ZnSc2SeS3 in Cm (on the lattice of ZnGa2SeS3) was studied in HISS, where its calculated band gap equals 3.18 eV.
Within DFT-PBEsol, LiLuC2O6 in R-3 (+2.4% uniaxial strain along [0001]) is found to have a calculated band gap of 4.48 eV.
Al4CO2S2 in Cmc2_1 was studied in DD-RSH-CAM, where its calculated band gap equals 3.52 eV.
Experiment gives Se (rhombohedral (Se6 rings), R-3) at ambient pressure a band gap of 1.9 eV. Within DFT (LDA), rhombohedral Se in R-3 (at 8 GPa) (remark: doubtful: the gap is so narrow that the bands may be crossed or inverted) is found to have a calculated band gap of 0.06 eV.
AuMnS2 in R-3m (using the AuCoS2 cell parameters) was studied in hybrid DFT (HSE06) (remark: doubtful: the cells may be in different spin or electronic states, so their differences needn't come from the stated change), where its calculated band gap equals 1.38 eV.
AgCo4Nb in F-43m was studied in BEEF-vdW, where its calculated band gap equals 0.00 eV.
Ag4CaMg2 in I4/mmm was studied in r²SCAN+rVV10, where its calculated band gap equals 0.00 eV.
Within r²SCAN0, ordered Ba0.75Ca0.25Te in Cmmm is found to have a calculated band gap of 3.16 eV.
NaSSe2Tl in Cm was studied in TASK, where its calculated band gap equals 1.25 eV.
Cu2GeHgSe2Te2 in Fmm2 ((010) biaxial strain, ε_∥ = +1.6%, ε_⊥ = 0) was studied in r²SCAN+SOC, where its calculated band gap equals 0.00 eV.
Experimentally, unstrained CdS (P63mc) has a band gap of 2.42 eV (bulk). hexagonal CdS (-1.5% [1-100] uniaxial strain, lateral dimensions fixed) was studied in hybrid DFT (HSE06), where its calculated band gap equals 1.98 eV.
Within DD-RSH-CAM, SnSr4Te5 in I4/mmm (uniaxial strain ε = -0.75% along [001]) is found to have a calculated band gap of 1.22 eV.
CrV3 in P4/mmm was studied in hybrid DFT (HSE06), where its calculated band gap equals 0.00 eV.
HgMoO4 in C2/c (uniaxial strain ε = +0.8% along [100]) was studied in hybrid DFT (HSE06), where its calculated band gap equals 3.48 eV.
BaCl2HgO2Sn in Cm (using the SnPbHgO2Cl2 cell parameters) was studied in hybrid DFT (HSE06), where its calculated band gap equals 3.27 eV.
AlAs2Na3 in Ibam was studied in HSEsol, where its calculated band gap equals 1.58 eV.